[r2SCAN] Li2Sc2Au2InAl (space group P-4m2): field gradient Vzz (Au) = -7.20 ×10²¹ V/m², field gradient's asymmetry (Au) = 0.96
[r2SCAN] orthorhombic Hf2ZrIr2CuAl3 (space group Amm2, No. 38): field gradient Vzz (Hf) = 21.0 ×10²¹ V/m², field gradient's asymmetry (Hf) = 0.19, quadrupole coupling size (Hf) = 1712 MHz, highest NQR line (Hf) = 366 MHz
[r2SCAN] cubic Sr3Ir4In4 (space group I-43m, No. 217): field gradient Vzz (Ir) = -14.3 ×10²¹ V/m², field gradient's asymmetry (Ir) = 0.00
[r2SCAN] orthorhombic SmIrGe2 (space group Immm, No. 71): field gradient Vzz (Ir) = -16.0 ×10²¹ V/m², field gradient's asymmetry (Ir) = 0.80, quadrupole coupling size (Ir) = 316 MHz, highest NQR line (Ir) = 174 MHz